Calculated properties

compound & symmetry & case & expt. & method & remark & result \\
\hline
C2Cl6Zn & P21/c & at 2 GPa & - & r2SCAN+D3(BJ) & doubtful & hole mass (harmonic mean over directions) 1.550 m_e \\
rhombohedral scandium yttrium gallium nitride (Sc$_3$Y$_2$Ga$_2$N$_7$) & #160 & at 6 GPa & - & DFT (PBEsol) & doubtful: the gap is so narrow that the bands may be inverted & hole mass (harmonic mean over directions) 0.566 m_e \\
K2BaMnV2O8 & P-3m1 & +2% biaxial strain in the (11-20) plane & - & AM05+U & doubtful & hole mass (harmonic mean over directions) 4.299 m_e \\
tetragonal sodium tantalum sulfide (Na$_3$TaS$_4$) & #121 & - & - & r2SCAN meta-GGA & doubtful & hole mass (harmonic mean over directions) 2.239 m_e \\
tetragonal CuFSSr & #129 & - & - & HSE06 hybrid DFT & doubtful & hole mass (harmonic mean over directions) 0.880 m_e \\
tetragonal aluminum tin sulfide (Al$_2$SnS) & #122 & - & - & DFT (PBEsol) & - & hole mass (harmonic mean over directions) 0.936 m_e; shear modulus (Hill average) 24.83 GPa; Young's modulus (Hill average) 64.83 GPa; elastic constant C11 73.67 GPa; elastic constant C12 48.53 GPa \\
triclinic C$_{14}$H$_{18}$Br$_2$At$_2$N$_2$ & #2 & at 1.5 GPa & - & r2SCAN meta-GGA & doubtful & hole mass (harmonic mean over directions) 1.749 m_e \\
triclinic C$_{19}$Cr$_2$Fe$_3$O$_{19}$Sb$_2$ & #2 & -2% uniaxial strain along [010] & - & r2SCAN+rVV10 & doubtful & hole mass (harmonic mean over directions) 4.001 m_e \\
ZnSe & R-3m & - & ZnSe (zincblende, F-43m): hole mass 0.6 m_e & vdW-DF-cx & doubtful & hole mass (harmonic mean over directions) 0.509 m_e \\
cadmium mercury beryllium telluride Cd₂HgBeTe₄ & No. 8 & - & - & SCAN+rVV10 & - & hole mass (harmonic mean over directions) 0.158 m_e \\
orthorhombic Cd$_2$S$_2$SeZn & #36 & - & - & r2SCAN meta-GGA & - & hole mass (harmonic mean over directions) 0.355 m_e \\
YAu3O6 & C2/m & - & - & DFT-LDA & - & hole mass (harmonic mean over directions) 1.357 m_e \\
tetragonal beryllium zinc selenide (BeZn$_4$Se$_5$) & #82 & - & - & DFT (PBEsol) & - & hole mass (harmonic mean over directions) 0.271 m_e \\
orthorhombic NO$_2$SrTa & #26 & - & - & TPSS & - & hole mass (harmonic mean over directions) 0.709 m_e; median energy of the optical transitions 5.686 eV \\
tetragonal CS$_2$ & #136 & +2.25% biaxial strain in the (001) plane & - & r2SCAN+D3(BJ) & doubtful & hole mass (harmonic mean over directions) 1.555 m_e \\
monoclinic C$_{18}$H$_8$N$_4$O$_2$ & #12 & - & - & r2SCAN+D3(BJ) & doubtful & hole mass (harmonic mean over directions) 1.923 m_e \\